Calculated properties

## a-InGaZnO₄ cooled at a rate of 270 × 10¹² K/s, O atom (bonded to 2 In and 1 Ga; to 3 In and 1 Ga without the defect; 3.57 Å from the defect) at an O vacancy (charge 0; the missing O was bonded to 1 In, 1 Ga and 1 Zn; nearest metals Zn at 1.3 Å, Ga at 2.0 Å, In at 2.4 Å, Ga at 3.2 Å and Ga at 3.5 Å)
r²SCAN results
remark: not checked against measurements; a learned potential made the glass; with the core hole its sign may differ
O 1s binding energy shift without final-state effects, relative to the O average in the defect-free film: -0.23 eV
initial-state ΔBE(O 1s) vs. the same atom without the defect: -0.14 eV